According to r2SCAN+rVV10, CeAg2NaCl8 (space group P2/m) has an energy above hull of 42 meV/atom, a cohesive energy of 3.40 eV/atom and a density of 3.56 g/cm³.